Computed values

According to RPBE//PBE0-D3(BJ), the gas-phase reaction CH2CHCHCCH2 → CH2CCHCCH + H2 (remark: not checked against measurements) has a reaction enthalpy at 298 K of 173.7 kJ mol⁻¹.